Calculated properties

r²SCAN run on La₃CoGa₃Sn₂ (P6̄2m) finished: Ga 4s electron count per atom (filled states) = 1.2, DOS-weighted average of E − EF over occupied Ga 4s states = -6.10 eV, Ga 4p electron count per atom (filled states) = 2.0, DOS-weighted average of E − EF over occupied Ga 4p states = -2.77 eV, Sn 5s electron count per atom (filled states) = 1.3, DOS-weighted average of E − EF over occupied Sn 5s states = -7.17 eV
r2SCAN+rVV10 run on KScTeSe (R3m) finished: nearest-neighbour Sc–Se distance = 2.76 Å, nearest-neighbour Sc–Te distance = 2.92 Å, nearest-neighbour K–Se distance = 3.26 Å